Calculated properties

We ran PBEsol on r²SCAN+rVV10 geometries on rutile TiO2 with 1 Nd for Ti and 1 Ta for Ti in 16 formula units (lowest arrangement found, stress-free, space group Cm, the ideal rutile cell's axes a ≤ b) (remark: not checked against measurements; the rutile cell is partly reconstructed; the rutile cell can't hold a distortion that may lower it) and found that its mean Born effective charge of Ta along a is 7.38 e, its mean Born effective charge of Ta along b is 7.38 e, its mean Born effective charge of Ta along c is 8.53 e, its mean Born effective charge of O along a is -3.02 e, its mean Born effective charge of O along b is -3.02 e and its mean Born effective charge of O along c is -3.55 e.